Crystal & Space group & System & expt. & Functional & Remark & E$_{form}$ [eV atom⁻¹] \\
\hline
Cd$_{4}$Mg$_{2}$SeTe$_{5}$ & No. 8 & - & - & MACE-MPA-0+D3(BJ) (machine-learned potential) & - & -0.5 \\
2H-aluminum nitride & - & - & formation enthalpy -1.65 eV/atom (298 K, dissociation pressure) & MACE-MPA-0 (machine-learned potential) & - & -1.5 \\
lead sulfide & No. 186 & - & PbS (Fm-3m): formation enthalpy -100.4 kJ/mol, or -0.5203 eV/atom (298 K) & GGA-PBE & - & -0.5 \\
CdCl2 & R-3m & - & formation enthalpy -391.5 kJ/mol (298 K) & DFT-LDA & - & -1.3 \\
AlGaInO$_{6}$Sc & No. 8 & - & - & MACE-MPA-0+D3(BJ) (machine-learned potential) & - & -2.6 \\
LaNiZn & No. 189 & - & - & DFT-LDA & doubtful: it includes the strain energy of another functional's geometry & -0.3 \\
TiTaSi4 & Pmma & - & - & PET-OMat-S (machine-learned potential) & - & -0.4 \\
Al$_{2}$Ga$_{2}$S$_{3}$Se$_{3}$ & No. 8 & - & - & PET-OMAD-S (machine-learned potential) & - & -0.7 \\
Al$_{5}$As$_{6}$GaInP & No. 8 & - & - & PET-OMAD-S (machine-learned potential) & - & -0.4 \\
Al$_{3}$GaSeTe$_{3}$ & No. 71 & - & - & GGA-PBEsol & - & -0.3 \\
Hf$_{2}$SSe$_{2}$Te & No. 156 & - & - & PBE+D3(BJ) & - & -1.3 \\
indium monotelluride & No. 194 & ultrathin sheet, 1 layer thick & - & PBE+D3(BJ) & - & -0.2 \\